DFT results

According to DD-RSH-CAM, interstitial potassium in rutile titanium dioxide (P4₂/mnm, tetragonal) has a closest potassium–oxygen distance, charge state +1 of 2.28 angstrom and a closest potassium–oxygen distance, charge state 0 of 2.28 angstrom.